{"compound": "In2Te3", "space_group": "#44", "method": "r2SCAN+rVV10", "modulus of rigidity [GPa]": 14, "Young's modulus [GPa]": 35}
{"compound": "(115) Th4Pd15Tl surface", "space_group": "#123", "system": "slab: large", "method": "r²SCAN", "r2SCAN-calculated hydrogen adsorption energy ΔE_H [eV]": -0.734}
{"compound": "FeTiO3", "space_group": "Cc", "method": "r2SCAN+U", "calculated density [g/cm3]": 4.78, "decomposition energy (negative if stable) [meV atom⁻¹]": 25, "measured": "FeTiO3 (R-3): density 4.75 g/cm³ (298 K)"}
{"compound": "(10-10) InMo3Se3 surface", "space_group": "#176", "method": "r²SCAN", "WF [eV]": 4.0}
{"compound": "BeGeAs2", "space_group": "I-42d", "system": "(101) surface", "method": "r2SCAN+rVV10", "surface energy per unit area [J m⁻²]": 1.1}
{"compound": "(130) HfTi2AlN surface", "space_group": "#63", "method": "RPBE", "RPBE adsorption energy of CO [eV]": -2.572}
{"compound": "Ti32C24ON8", "space_group": "#8", "system": "spin-restricted", "method": "r²SCAN", "calculated density [g/cm3]": 5.03, "cohesive energy [eV/atom]": 6.99, "density of states at the Fermi energy [per eV per atom]": 0.246}
{"compound": "(010) alpha'-Sr2SiO4 surface", "method": "r2SCAN+rVV10", "surface energy per unit area [J m⁻²]": 1.1}
{"compound": "(100) Ga2Si2O7 surface", "space_group": "#14", "method": "G0W0@r2SCAN, with the vacuum from r2SCAN", "depth of the G0W0 conduction band minimum below the vacuum level at the most stable surface [eV]": 3.77, "ionisation energy of the most stable surface (G₀W₀) [eV]": 10.83}
{"compound": "ThRu2Ge2", "space_group": "I4/mmm", "system": "(105) surface", "method": "r²SCAN", "surface energy per unit area [J m⁻²]": 1.5}
{"compound": "Sc5SiSe4", "space_group": "I4/m", "method": "r2SCAN+rVV10", "mean atomic volume [Å^3/atom]": 20}
{"compound": "Tm2Be2GeO7", "space_group": "#113", "method": "HSE06", "remark": "4f levels left out", "calculated electronic band gap [eV]": 6.3}
{"compound": "(20-1) Cu2Ga2TeS3 surface", "space_group": "#5", "method": "HSE06, as a correction to r2SCAN+rVV10", "ionisation energy calculated with HSE06 [eV]": 5.73, "electron affinity χ calculated with HSE06 [eV]": 3.94}
{"compound": "Sc2TeSe2", "space_group": "Immm", "method": "HSE06 with spin-orbit coupling where it matters, at 300 K", "density of states effective mass of holes calculated with the HSE06 hybrid functional [m0]": 0.30}
{"compound": "Ag24NbSb7S32", "space_group": "Cm", "system": "(11-1) surface", "method": "r²SCAN", "surface energy per unit area [J m⁻²]": 0.3}
{"compound": "Pb2SiSe4", "space_group": "#14", "system": "neutral Se-site vacancy (VSe), Se-rich", "method": "r²SCAN", "ΔE_f [eV]": 2.1}